DFT results

Compound & System & Theory & Remark & Result \\
\hline
non-crystalline In–Ga–Zn oxide with [In]:[Ga]:[Zn] = 10:1:1 & O atom (bonded to 3 In; to 4 In without the defect; 2.59 Å from the defect) at interstitial H (charge -1; as a hydroxyl; nearest metals Zn at 2.5 Å, In at 2.6 Å, In at 2.7 Å, In at 3.4 Å and In at 3.6 Å) & HSE06 on r2SCAN geometries & such values missed their lab check; a learned potential made the glass; it may ionize in a larger cell; metals trap two of the electrons, and in HSE06 such forms are almost never as stable as charge +1; includes a lasting rearrangement of the glass & C_Q(¹⁷O) 4.08 MHz \\
amorphous In-Ga-Zn oxide (In:Ga:Zn = 1:3:2) & O atom (bonded to 2 Ga and 1 Zn; 2.99 Å from the defect) at an O vacancy holding one H (charge +1; as H on metal; the missing O was bonded to 1 Ga and 3 Zn; nearest metals Ga at 1.7 Å, Zn at 2.1 Å, Zn at 2.1 Å, Zn at 2.3 Å and Ga at 3.0 Å) & r2SCAN & such values missed their lab check; a learned potential made the glass & C_Q(¹⁷O) 5.56 MHz; EFG asymmetry parameter η 0.18 \\